C₂H₅ at Al-terminated ZrAl₃(110) (D0₂₃ phase); rev-vdW-DF2; shortest bond from adsorbate C to surface Al 2.02 Å; longest C-H bond length within the adsorbate 1.11 Å; C-C bond length within the adsorbate 1.53 Å